First-principles data

When HfSeTe (space group P3m1) (ε_biax = +3% in the (0001) plane, all other strains zero) is calculated with r²SCAN+D3(BJ), the strain energy per atom is 17.81 meV per atom and the average in-plane stress (tensile positive) is 3.280 GPa.
We ran HSEsol on Al5Sb3As2 (space group Cm) (+2.25% biaxial strain in the (001) plane) and found that its calculated electronic band gap is 1.55 eV.